1. La2C2Te (C2/m): r2SCAN C-p PDOS at EF 0.097 per eV per atom of any kind
2. hexagonal CrScC2 (P63/mmc, no. 194): r2SCAN C-p PDOS at EF 0.047 per eV per atom of any kind
3. ScMoC2 (P63/mmc): r2SCAN C-p PDOS at EF 0.268 per eV per atom of any kind
4. orthorhombic OsLa2C2 (Pnma, no. 62): r2SCAN C-p PDOS at EF 0.065 per eV per atom of any kind
5. tetragonal Ta2ScC3 (I4/mmm, no. 139): r2SCAN C-p PDOS at EF 0.077 per eV per atom of any kind
6. hexagonal ReMgC2 (P63/mmc, no. 194): r2SCAN C-p PDOS at EF 0.345 per eV per atom of any kind